DFT results

With HSE06, we obtain for Ba2NpAmO6 (#225) a theoretical band gap of 2.3 eV.
With HSE06, we obtain for Pd2AsSe3 (C2/m) a theoretical band gap of 0.0 eV.
With HSE06, we obtain for Sr2MnCrCmO7 (#107) a theoretical band gap of 0.0 eV.
Calculations on Pd2AgAu5 (#55) with HSE06 yield a theoretical band gap of 0.0 eV.
Calculations on TlPu2I6 (P-31m) with HSE06 yield a theoretical band gap of 0.5 eV.
Calculations on laitakarite (Bi4Se3) with HSE06 yield a theoretical band gap of 0.0 eV.
With r2SCAN+U, we obtain for Mg2MnWO6 (R3) a theoretical band gap of 2.4 eV.
With HSE06, we obtain for TlNbO3 (#148) a theoretical band gap of 3.1 eV.
With HSE06, we obtain for KCaCeBr6 (#163) a theoretical band gap of 4.8 eV.
Calculations on MgZrO3 (#161) with GW (G0W0@r2SCAN) yield a theoretical band gap of 7.2 eV.
Calculations on Rb3AcBi2O6 (P-3m1) with r²SCAN yield a theoretical band gap of 3.3 eV.
Calculations on Cs6PbF8 (#148) with HSE06 yield a theoretical band gap of 6.1 eV.
Calculations on V4Ru5Ir (C2/m) with r²SCAN yield a theoretical band gap of 0.0 eV.
With HSE06, we obtain for NaLi2PuBr6 (#146) a theoretical band gap of 3.5 eV.
With HSE06, we obtain for CsMgMn2Cl8 (#147) a theoretical band gap of 0.0 eV.
Calculations on HgCd2F6 (#136) with HSE06 yield a theoretical band gap of 3.8 eV.
With HSE06, we obtain for HfCrAl (#74) a theoretical band gap of 0.0 eV.
With HSE06, we obtain for Sc7NCl12 (#148) a theoretical band gap of 0.4 eV.
With r²SCAN, we obtain for ScZr2P2 (#127) a theoretical band gap of 0.0 eV.
Calculations on C7H3ClN4 (#14) with HSE06 yield a theoretical band gap of 2.7 eV.
With r²SCAN, we obtain for CsAgAlF6 (#62) a theoretical band gap of 0.9 eV.
With HSE06, we obtain for C11H8Cl2N2OS (#2) a theoretical band gap of 4.5 eV.
Calculations on Sr2AcReO6 (#2) with HSE06 yield a theoretical band gap of 1.2 eV.
With r2SCAN+U, we obtain for CsKPuBr6 (Cc) a theoretical band gap of 1.3 eV.